| Formula | Space group | Case | Functional | Computed minimum direct band gap [eV] | lab value |
|---|---|---|---|---|---|
| Pb₃MoO₆ | R3̄, no. 148 | - | HSE | 2.106 | - |
| Ca₂SbI | R3̄m, no. 166 | - | HSEsol | 2.113 | - |
| CdHgSTe | Pmm2, no. 25 | +0.8% biaxial strain in the (001) plane | HSE | 0.333 | - |
| ZnPbF₆ | R3̄, no. 148 | - | QSGW | 7.709 | - |
| zinc germanate (Zn₂GeO₄) | I4̄2m, no. 121 | on the lattice of Zn2SiO4 | HSE | 4.113 | unstrained Zn2GeO4 (R-3): band gap 4.68 eV |
| K₂RbBiF₆ | R3, no. 146 | +2% biaxial strain in the (11-20) plane | HSE | 6.268 | - |
| orthorhombic silicon diselenide | Ibam, no. 72 | at 1 GPa | r2SCAN0 | 3.746 | - |
| CsAgPo | P4/nmm, no. 129 | - | HSE | 1.046 | - |
| tin monoxide (SnO) | Pmn2₁, no. 31 | +2.4% shear strain between [100] and [001] | DD-RSH-CAM | 3.033 | unstrained SnO (P4/nmm): smallest direct gap 2.5 eV |
| Cd₂SeTe | R3m, no. 160 | - | HSE | 1.042 | - |
| InCuSe2 | R-3m | - | SCAN | 0.678 | InCuSe2 (chalcopyrite, I-42d): band gap 1.02 eV |
| Li₂LaO₆I | R3̄, no. 148 | at 8 GPa | HSE | 5.359 | - |
| antimony trifluoride (SbF₃) | Ama2, no. 40 | - | GW (G0W0 from PBEsol) | 7.330 | - |
| SnSSe | I4₁md, no. 109 | - | GGA-PBEsol | 0.601 | - |
| LaInOSe2 | P4/nmm | - | r²SCAN | 1.207 | - |
| MgZnK₂F₆ | Fm3̄m, no. 225 | - | r²SCAN | 6.560 | - |